| Formula | System | Method | Remark | Y 3d core-level binding energy shift relative to the average over Y sites in the perfect crystal [eV] |
|---|---|---|---|---|
| cubic Y2O3 | atom: Y with 6 O at 2.28 Å | r²SCAN ΔSCF | such values missed their lab check | 0.08 |